First-principles data

perovskite SrHfO3 with 2 Ga for Hf and 1 O vacancy in 8 formula units, lowest arrangement found, stress-free, space group Amm2 by r²SCAN+rVV10 (remark: not checked against measurements) -> effective coordination number of Hf 6, maximum Hf displacement from the ideal position 0.03 Å, mean Ga–X distance (X = bonded atom) 1.934 Å, shortest nearest-neighbour bond length at Ga sites 1.858 Å, effective coordination number of Ga 4.9, maximum Ga displacement from the ideal position 0.17 Å
tetragonal (P42/nmc) Hf0.25Zr0.75O2 with uncompensated vacancies on 3.12% of the O sites, stress-free, one quasi-random Zr24Hf8O62 cell by r²SCAN+rVV10 -> effective coordination number of Hf 6.5, average length of bonds to Hf 2.135 Å, effective coordination number of Zr 6.5, average length of bonds to Zr 2.157 Å, effective coordination number of O 3.3, average length of bonds to O 2.151 Å
monoclinic (P21/c) HfO2 with uncompensated vacancies on 4.69% of the O sites, stress-free, Hf32O61 cell by r²SCAN+rVV10 -> effective coordination number of Hf 6.4, average length of bonds to Hf 2.123 Å, effective coordination number of O 3.4, average length of bonds to O 2.124 Å
non-polar orthorhombic (Pbcn) HfO2 with Se on 6.25% of the anion sites, stress-free, Hf32O60Se4 cell by r²SCAN+rVV10 -> effective coordination number of Hf 5.5, average length of bonds to Hf 2.093 Å, effective coordination number of O 2.9, average length of bonds to O 2.091 Å, effective coordination number of Se 3.9, average length of bonds to Se 2.630 Å
polar orthorhombic (Pca21) HfO2, clamped to the polar phase's (011) plane at -2% biaxial strain, in its own lowest orientation by r²SCAN+rVV10 -> effective coordination number of Hf 6.8, average length of bonds to Hf 2.119 Å, effective coordination number of O 3.4, average length of bonds to O 2.117 Å
Hf-doped rutile TiO2 (3 Hf replacing Ti in 8 formula units), one quasi-random cell, stress-free, space group Imm2 by r²SCAN+rVV10 (remark: not checked against measurements) -> effective coordination number of Hf 6, maximum Hf displacement from the ideal position 0.06 Å, maximum O displacement from the ideal position 0.13 Å
polar orthorhombic (Pca21) HfO2 with uncompensated vacancies on 1.56% of the O sites, (111) film at 0% biaxial strain, Hf32O63 cell by r²SCAN+rVV10 -> effective coordination number of Hf 6.7, average length of bonds to Hf 2.130 Å, effective coordination number of O 3.4, average length of bonds to O 2.129 Å
tetragonal (P42/nmc) Hf0.5Zr0.5O2, clamped to the polar phase's (111) plane at 0% biaxial strain, in its own lowest orientation, one quasi-random Hf16Zr16O64 cell by r²SCAN+rVV10 -> effective coordination number of Hf 6.6, average length of bonds to Hf 2.139 Å, effective coordination number of Zr 6.6, average length of bonds to Zr 2.153 Å, effective coordination number of O 3.3, average length of bonds to O 2.146 Å
Hf0.25Zr0.75O2 in the tetragonal P42/nmc phase, stress-free, Zr24Hf8O64 SQS supercell, one configuration by r²SCAN+rVV10 -> effective coordination number of Hf 6.6, average length of bonds to Hf 2.143 Å, effective coordination number of Zr 6.7, average length of bonds to Zr 2.155 Å, effective coordination number of O 3.3, average length of bonds to O 2.152 Å
monoclinic (P21/c) HfO2 with N on 6.25% of the anion sites and compensating vacancies on 3.12% of the O sites, stress-free, Hf32O58N4 cell by r²SCAN+rVV10 -> effective coordination number of Hf 6.6, average length of bonds to Hf 2.125 Å, effective coordination number of O 3.4, average length of bonds to O 2.127 Å, effective coordination number of N 3.8, average length of bonds to N 2.117 Å
B1-phase Al0.67Sc0.33N with Mg occupying 8.33% and Hf occupying 8.33% of cation sites, stress-free, Al24Sc16Hf4Mg4N48 SQS supercell, one configuration by r²SCAN+rVV10 -> effective coordination number of Hf 5.9, average length of bonds to Hf 2.161 Å, effective coordination number of N 5.7, average length of bonds to N 2.127 Å